[r2SCAN] LaGdCu2O2Se2 in No. 99: average QTAIM atomic volume of La = 19.0 Å^3, average QTAIM atomic volume of Gd = 15.8 Å^3, average QTAIM atomic volume of Cu = 13.5 Å^3, average QTAIM atomic volume of O = 12.7 Å^3, average QTAIM atomic volume of Se = 26.0 Å^3
[r2SCAN] CrFeSi2 in No. 4: average QTAIM atomic volume of Cr = 9.9 Å^3, average QTAIM atomic volume of Fe = 11.4 Å^3, average QTAIM atomic volume of Si = 12.5 Å^3
[r2SCAN] NaInTa(PO4)3 in No. 161: average QTAIM atomic volume of Na = 9.7 Å^3, average QTAIM atomic volume of In = 10.6 Å^3, average QTAIM atomic volume of Ta = 9.2 Å^3, average QTAIM atomic volume of P = 2.8 Å^3, average QTAIM atomic volume of O = 16.8 Å^3
[r2SCAN] YMgZnGa in No. 216: average QTAIM atomic volume of Y = 16.6 Å^3, average QTAIM atomic volume of Mg = 6.7 Å^3, average QTAIM atomic volume of Zn = 26.1 Å^3, average QTAIM atomic volume of Ga = 30.4 Å^3
[r2SCAN] Ca2Pd3InGe4 in No. 115: average QTAIM atomic volume of Ca = 14.2 Å^3, average QTAIM atomic volume of Pd = 22.2 Å^3, average QTAIM atomic volume of In = 20.2 Å^3, average QTAIM atomic volume of Ge = 20.4 Å^3
[r2SCAN] SrMg2ZnIn in No. 107: average QTAIM atomic volume of Sr = 21.8 Å^3, average QTAIM atomic volume of Mg = 10.6 Å^3, average QTAIM atomic volume of Zn = 39.9 Å^3, average QTAIM atomic volume of In = 47.5 Å^3
[r2SCAN] K2NaPbF6 in P21/c: average QTAIM atomic volume of K = 19.7 Å^3, average QTAIM atomic volume of Na = 8.0 Å^3, average QTAIM atomic volume of Pb = 16.8 Å^3, average QTAIM atomic volume of F = 17.3 Å^3
[r2SCAN] Sc3NiRu2 in No. 65: average QTAIM atomic volume of Sc = 10.2 Å^3, average QTAIM atomic volume of Ni = 19.5 Å^3, average QTAIM atomic volume of Ru = 23.0 Å^3